Calculated properties

1. LaScO2S (P4mm, #99): r²SCAN largest linear electro-optic coefficient 5.73 pm/V, largest EO figure of merit n³r 56.3 pm/V, largest n³r divided by the dielectric constant along the field 5.33 pm/V
2. Li2CoGeS4 (Pc): r²SCAN ΔEf -0.91 eV atom⁻¹
3. In2Te3 (Imm2): r²SCAN+SOC (remark: The undoped crystal's own electrons and holes change the coefficient by 10 μV/K or more up to 10¹⁸ per cm³ at 600 K and up to 10¹⁹ at 900 K, and the second set's often at heavier doping and lower temperature too. Those values, of which some even have their sign reversed, hang on the gap, and on giving electrons and holes the same relaxation time. r2SCAN usually makes a gap too narrow. HSE06 gives these bands a gap of 0.86 eV) electrical conductivity per relaxation time σ/τ of the undoped material at 300 K 3.1e-05 ×10¹⁸ per Ω m s, electrical conductivity per relaxation time σ/τ of the undoped material at 600 K 0.020 ×10¹⁸ per Ω m s, electrical conductivity per relaxation time σ/τ of the undoped material at 900 K 0.23 ×10¹⁸ per Ω m s
4. Sn7GeO16 (Immm, #71): r²SCAN ε_inf 4.13, phonon contribution to the static permittivity 7.80, refraction index 2.03, optical anisotropy Δn 0.087, reflectivity below the band gap 0.116, electronic contribution to the polarizability 34.3 Å³ per formula unit